{"formula": "Co2RhAl4", "sg": "No. 166", "xc": "PBEsol", "bulk elastic modulus [GPa]": 161}
{"formula": "WTi2S6", "sg": "No. 162", "xc": "r2SCAN", "atomic volume [Å3/atom]": 19}
{"formula": "Rb4F3Br", "sg": "No. 47", "case": "same cell size and shape as Cs4F3Br", "xc": "SOGGA11", "electron effective mass [m_e]": 0.60}
{"formula": "Cu2SnTe3", "sg": "No. 9", "case": "-1% strain applied along the [001] axis", "xc": "r2SCAN", "atomic volume [Å3/atom]": 29}